First-principles data

LDA predicts that LaNdH6 [R-3m] has a unit-cell edge length a of 3.790 Å and a unit-cell edge length c of 18.58 Å.

SevenNet-0 (machine-learned potential) gives ordered Mg0.5Zn0.5O [No. 156] a bulk modulus B0 of 124 GPa.

PBE predicts that a (010)-oriented surface of AuCu3Sn4 [No. 12] (4.3 Å thick layer) has an average distance from each atom to its closest neighbor of 2.592 Å, a film thickness t from the outermost nuclear positions of 2.885 Å and a minimum nearest-neighbour distance of 2.576 Å.

AM05 gives an atomically thin sheet of Al2InGaSe4 (remark: doubtful: it includes the strain energy of another functional's geometry) a mixing energy relative to isostructural In3GaSe4 and Al3GaSe4 sheets of -7.364 meV per atom.

LDA gives Sn2GePb [No. 156] a DOS within ~0.2 eV of EF of 0.209 states/eV per atom and a ⟨vF⟩ of 4.053 10⁵ m/s.

vdW-DF gives a (001)-oriented surface of eta-AuSn4 [No. 68] (9.8 Å thick layer) (remark: doubtful) a DOS within ~0.2 eV of EF of 0.533 states/eV per atom.

MACE-MPA-0 (machine-learned potential) gives a neutral Hf-on-Ta antisite in HfTaC2 [R-3m] (28-atom cell, from the pure elements) a formation energy E_f of -0.6 eV.

rev-vdW-DF2 gives nitrogen replacing sulfur in TaMoSSe3 [No. 156] (substitution level 1/4) a ΔE_sub of 2.0 eV.

PBE predicts that a neutral nitrogen interstitial defect in α-aluminum (36-atom supercell) has a DOS within ~0.4 eV of EF of 0.394 states/eV per atom.

PBE predicts that a (100)-oriented surface of Co2NiSi6 [No. 139] (7.5 Å thick layer) (remark: doubtful: it includes the strain energy of another functional's geometry) has a specific surface energy of 1.6 J/m2.

r²SCAN+rVV10 predicts that LiCdPtSn [F-43m] has a DOS within ~0.2 eV of EF of 0.257 states/eV per atom and a ⟨vF⟩ of 10.21 10⁵ m/s.

revPBE gives a neutral indium monovacancy (4-fold site) in a sheet of In2GaSe4 (28-atom supercell) (remark: doubtful) a WF of 4.9 eV.

LDA predicts that a (010) thin film of titanium disilicide (TiSi2) (ca. 8 Å thick) has a WF of 4.7 eV.

r²SCAN+D3(BJ) predicts that Hf4TiSnS12 [No. 2] has a CBM effective mass of 0.70 m₀.

PBEsol gives a (010)-oriented surface of TiMo [No. 65] (4.6 Å thick layer) a DOS within ~0.2 eV of EF of 1.097 states/eV per atom.

PBE predicts that Rb substituting for Ba in BaPtP [P213] (1 in 8) has a DOS within ~0.4 eV of EF of 0.396 states/eV per atom.